Simulation summary

crystal; symmetry; system; method; remark; result
monoclinic HfO2; P21/c; F on O's site next to Mg on Hf's site, charge -1, on the O site with 3 Hf at 2.04 to 2.14 Å; r2SCAN meta-GGA; -; "O QTAIM charge (single atom, 3.2 Å from the defect centre, lower-valued of 2 site types there) -1.37 e; q_Bader(O) for one atom 3.2 Å from the defect center (higher of 2 distinct values at this distance) -1.30 e; Bader charge of one Hf atom 3.2 Å from the defect center 2.64 e; Bader charge of one O atom 3.3 Å from the defect center -1.35 e; Bader charge of one Hf atom 3.4 Å from the defect center 2.63 e; Bader charge of one O atom 3.5 Å from the defect center -1.36 e"
interstitial O2 molecule in amorphous In-Ga-Zn oxide (In:Ga:Zn = 5:1:3); -; adjacent to a void, where the charge 0 state is a triplet O2 molecule with one O bound to In (2.59 Å) and one bound to no metal; DD-PBE0; "a learned potential made the glass; not checked against measurements, and a related check on crystals missed; one site in one model"; "transition level ε(0/2−) measured down from the CBM 0.44 eV; transition level ε(0/−) measured down from the CBM 0.73 eV; transition level ε(−/2−) measured down from the CBM 0.15 eV"
amorphous In-Ga-Zn oxide (In:Ga:Zn = 3:1:2); -; O atom (bonded to 2 In and 2 Zn at 1.96 to 2.16 Å), defect-free, quenched sample 4; r2SCAN meta-GGA; "such values missed their lab check; a learned potential made the glass"; "¹⁷O QCC (C_Q) -0.90 MHz; quadrupolar asymmetry parameter η_Q 0.42"
Ca2Os3B5; C2; r2SCAN structure, axes b < c < a; HSE06 + Boltzmann transport with a constant mean free path; not checked against measurements; "transverse orbital magnetoresistance Δρ/ρ at Bλ = 100 T nm (averaged over three axes) 0.67 %; transverse orbital magnetoresistance Δρ/ρ at Bλ = 1000 T nm (averaged over three axes) 23 %; orbital LMR at B × MFP = 100 T nm (mean of three axes) 0.58 %; orbital LMR at B × MFP = 1000 T nm (mean of three axes) 25 %"
Co(CH2CHCH2)(CO)3* on Co(0001); -; -; rev-vdW-DF2; -; "zero-point energy change on adsorption (ΔZPE) -0.1 eV; net charge of the adsorbed species by Bader analysis -1.16 e; ΔWF on adsorption, 1.33 nm² per adsorbate -0.26 eV; maximum harmonic vibrational wavenumber of the adsorbate 3110 1/cm"
Si(NH2)2F-NHSiH3 + H3PO4 reaction in water (Si–N bond breaking, silicon nitride cluster model); -; 2 added explicit waters, c(etchant) = 1 mol/L, along the associative path; B3LYP-D4/C-PCM; "this method missed its lab check; probably overstates the barrier, as another protonated group would leave first; ωB97M-V's Si-N barriers are far below those from measured etch rates"; ΔG at 25 °C from the lower to the upper of the two points defining the ωB97M-V barrier 24.2 kJ mol⁻¹
electron-impact ion-pair formation from gas-phase CHF2OCH3 giving CH3OCF2⁺ and H⁻; -; parent molecule: difluoromethyl methyl ether; PBE0-D3(BJ)//ωB97X-D3(BJ); not checked against measurements; 0 K thermochemical limit for the reaction 10.87 eV
substitutional H on an O site in amorphous gallium zinc oxide (Ga/Zn = 2/1); -; Ga–H–Zn bridge in charge state +1, Ga–H 1.65 Å, H–Zn 1.84 Å, min. H···O separation 2.59 Å; r2SCAN meta-GGA; "a learned potential made the glass; this method's wavenumbers just missed their lab check"; "maximum harmonic vibrational wavenumber of H 1608 1/cm; net Bader charge of H -0.44 e"
cleavage of hydrogen from surface-bound CH2CHCHCH2, with CH2CHCHCH and H both staying adsorbed, on tetragonal MoSi2(112) terminated by silicon; -; -; harmonic transition-state theory on rev-vdW-DF2; this method missed its lab check on barriers; "decadic logarithm of the forward rate coefficient in s⁻¹ at 200 °C -2.0; decadic logarithm of the forward rate coefficient in s⁻¹ at 300 °C 0.6; decadic logarithm of the forward rate coefficient in s⁻¹ at 400 °C 2.4; common logarithm of the rate constant of the back reaction in s⁻¹ per site, at 300 °C and unit coverages 1.9; log10 of the reactive uptake coefficient per gas-surface collision at T = 300 °C 0.0"
Zr on W's site beside an adatom of H in free-standing monolayer 2H-WSe2; -; -; r²SCAN+rVV10; "the same atoms are lower as another defect; not checked against measurements"; formation energy when neutral (from hcp Zr, H2 gas and bcc W) -0.72 eV
freestanding (0001)-oriented film of wurtzite AlN (P63mc, 7 cation layers thick); -; 2×2 slab, positive and negative faces covered with OH⁻ and H⁺, respectively, at 3 per 33 Å² each; r²SCAN+rVV10; not checked against measurements; "average bond length in cation layer 1 from the positive polar surface 1.937 angstrom; average bond length in cation layer 2 from the positive polar surface 1.878 angstrom; average bond length in cation layer 3 from the positive polar surface 1.891 angstrom; average bond length in cation layer 4 from the positive polar surface 1.890 angstrom; average bond length in cation layer 5 from the positive polar surface 1.890 angstrom; average bond length in cation layer 6 from the positive polar surface 1.891 angstrom"
reaction [In(H2O)6]³⁺ + H2PO4⁻ ⇌ [In(H2PO4)(H2O)5]²⁺ + H2O in aqueous solution; -; ligand, in any protonation state: phosphate; PBE0-D3(BJ)/SMD//B3LYP-D4 with 12 explicit outer waters; "the same calculation in ωB97M-V/SMD missed its lab check; the method's mean absolute error on like measurements is 2.2 log units"; log10 of the complex formation constant at 25 °C 1.9
bare Cu(111) vs. a-SiO2 (4.1 OH/nm²); -; "initial uptake of tetrakis(ethylmethylamido)hafnium after the inhibitor pyridine (100 Pa; a layer with a one-molecule gap in each cell wherever it stays), precursor partial pressure 10 Pa"; transition-state theory on optB88-vdW//r²SCAN+rVV10 (no better than guessing on published processes); "r2SCAN+rVV10 missed its lab check on sticking probabilities; first steps on ideal surfaces, not a film's selectivity; one patch of a glass that a learned potential made; the slab has a lower form; this approach missed its lab check on selectivity; uptake on Cu(111) is rough; uptake on SiO2 may be too high"; "log10(R_Cu(111)/R_SiO2) for uptake at 150 °C 0.0; log10(R_Cu(111)/R_SiO2) for uptake at 250 °C 0.0; log10(R_Cu(111)/R_SiO2) for uptake at 350 °C -0.3"
zinc-blende Si0.5Ge0.5; F-43m, no. 216; Va(Si) center, an ordered alloy, charge -3, spin 1/2, about C2v symmetry, nucleus: Ge with 3 Si at 2.43 to 2.47 Å, with the most spin, mean of 2 alike; r²SCAN on HSE06 geometries; -; Voronoi atomic spin population ρ 0.187 electrons
amorphous Al2O3 with 7.2 OH per nm²; -; "band of the Si-O stretch of O bonded to Al and Si (mixed with the Al-O stretch of O bonded to Al and Si; one mode per cell) at the reacting site after the step O-H* + SiMe3(NMe2) → O-SiMe3* + HNMe2, 1.1 nm² cell"; r²SCAN+rVV10; "not checked against measurements; one small patch, and a learned potential made the glass; the product may have lower forms"; surface-normal component of the infrared intensity per cell 160 km/mol
SnBr⁺ + I + 2e⁻ channel in electron ionization of gaseous SnBrI; -; -; CCSD(T)//ωB97X-D3(BJ); not checked against measurements; 0 K thermochemical limit for the reaction 9.71 eV